First-principles data

Crystal & Symmetry & Theory & Result \\
\hline
Pb4MnSb6S14 & P21/c & DFT (r2SCAN) & hole effective mass at 26° from [10$\bar{1}$] 2.1 mₑ; b-axis hole effective mass 4.9 mₑ; hole effective mass at 35° from [101] 6.2 mₑ \\
monoclinic CoK$_{2}$I$_{4}$ & P2$_{1}$/m & r2SCAN+U+rVV10 & b-axis hole effective mass 1.3 mₑ; m$_{h}$* (4° from a*) 3.5 mₑ; hole effective mass at 4° from the c axis 8.4 mₑ \\
orthorhombic TiRb$_{2}$O$_{3}$ & Cmcm & DFT (r2SCAN) & hole effective mass along [001] 1.4 mₑ; b-axis hole effective mass 16 mₑ \\
Pb2BrCl3 & P3m1 & r2SCAN+rVV10 & m* of holes parallel to the (001) plane 1.8 mₑ \\
hexagonal V$_{4}$CrS$_{8}$ & P6$_{3}$/mmc & DFT (r2SCAN) & m* of holes parallel to the (001) plane 2.9 mₑ; hole effective mass along [001] 7.1 mₑ \\
tetragonal Cd$_{2}$KCs$_{2}$Cl$_{7}$ & I4/mmm & r2SCAN+rVV10 & m* of holes parallel to the (001) plane 1.4 mₑ \\
LaPrZr2O7 & Imma & DFT (r2SCAN) & b-axis hole effective mass 1.6 mₑ; hole effective mass along [001] 1.9 mₑ; hole effective mass along the a axis 1.9 mₑ \\
C41H35FeNP2 & P1 & r2SCAN+rVV10 & hole effective mass at 12° from the a axis 11 mₑ; hole effective mass at 16° from [011] 36 mₑ \\